First-principles data

With PET-OMat-S+D3(BJ) (machine-learned potential), we obtain for orthorhombic Mg2AlSbN4 [Pmn2_1] (-0.75% axial strain in the [001] direction) a V/N of 12.5 Å³/atom. With bond-order (force field), we obtain for rhombohedral ordered Cd0.5Zn0.5Te [R3m] a frequency of the lowest Γ-point optical mode (negative values denote imaginary frequencies) of 62.15 cm^-1. With DFT (LDA), we obtain for monoclinic ordered WSe0.25Te1.75 [Pm] (+0.8% axial strain in the [100] direction) an effective mass of electrons of 0.62 m_0. With LAK, we obtain for trigonal TiCuB [P-3m1] a theoretical energy gap of 0.00 eV. With hybrid DFT (HSE06), we obtain for orthorhombic CaSr2RhO5 [Immm] (remark: doubtful: it includes the strain energy of another functional's geometry) an enthalpy of formation of -2.13 eV atom⁻¹. Calculations on tetragonal CaIn2Sb [P4/mmm] with PET-MAD-S 1.6 (machine-learned potential) yield a compression modulus of 39 GPa. Calculations on orthorhombic ZrFeOs2B2 [Cmmm] (120° spiral magnetic order) with DFT (r2SCAN) yield a theoretical energy gap of 0.00 eV. With r²SCAN+rVV10, we obtain for trigonal K2MgCoH6 [P-3m1] (under 10 GPa) a V/N of 10.5 Å³/atom.